Computed values

the reaction Ir(MeCp)(cod)* + O* → Ir(MeCp)* + cyclo[CH(O)CH2CH2CHCHCH2CH2CH]* on Ir(111) precovered with 7.4 O per nm² (1.61 nm² cell, cod: 1,5-cyclooctadiene) was studied in RPBE//rev-vdW-DF2 (remark: includes a transfer of charge that depends on the cell, and is probably overstated; DFT didn't follow the whole path), where its activation energy relative to the separately adsorbed reactants equals 2.47 eV.